First-principles data

Formula; Space group; System; Theory; Result
InZrTe; P4/nmm; -; LDA; N(E) within ~0.2 eV of E_F 0.586 states/eV per atom
Ta3S2; I4/mmm; -; r²SCAN+rVV10; N(E) within ~0.2 eV of E_F 0.419 states/eV per atom
TaNi; P4/nmm; on the lattice of TaPd; HSE06; "N(E) within ~0.2 eV of E_F 0.445 states/eV per atom; average electron speed at the Fermi level 4.944 10⁵ m/s"
ZrPtPdZn; I-4m2; -; HISS; "N(E) within ~0.2 eV of E_F 0.168 states/eV per atom; average electron speed at the Fermi level 3.429 10⁵ m/s"